DFT results

| crystal | space group | case | theory | remark | result |
|---|---|---|---|---|---|
| Al | Fm-3m | randomly placed Zn atoms on Al sites, 5.8 per 100 lattice sites, atoms at rest, averaged over directions | PBEsol + Kubo-Greenwood | the extrapolation to zero broadening is over 20% unsure | residual resistivity 1.2 μΩ cm; residual resistivity per defect concentration 0.21 μΩ cm per % of sites |
| the reaction H2O2* → OOH* + H* on Ir(111) precovered with 2.5 Me-amd per nm² | - | 1.61 nm² cell, Me-amd: N,N'-dimethylacetamidinate | r2SCAN+rVV10//rev-vdW-DF2 | the same calculation in rev-vdW-DF2 missed its lab check on clean surfaces' barriers | activation barrier from the adsorbed reactant 0.41 eV |
| C | Fd-3m | N on C's site next to N on C's site, charge +1, spin 1/2, about D3d symmetry, nucleus: C with 4 C at 1.53 to 1.55 Å, 2.51 Å from the atom with the most spin, mean of 12 alike | HSE06 | - | isotropic ¹³C hyperfine coupling a 4.25 MHz; axial ¹³C hyperfine coupling b (A∥ = a + 2b) 0.88 MHz; net spin on the atom (in its Voronoi cell) 0.003 electrons; net s spin on the atom (in its PAW sphere) 0.001 electrons; net p spin on the atom (in its PAW sphere) 0.002 electrons |
| amorphous In-Zn oxide (In:Zn = 1:3) | - | O atom (bonded to 2 In and 2 Zn; 3.37 Å from the defect) at an O vacancy (charge +2; the missing O was bonded to 1 In and 3 Zn; nearest metals Zn at 2.1 Å, Zn at 2.1 Å, In at 2.5 Å, Zn at 2.8 Å and In at 3.3 Å) | r2SCAN | such values missed their lab check; a learned potential made the glass | quadrupole coupling C_Q of ¹⁷O 3.75 MHz; field-gradient asymmetry η 0.75 |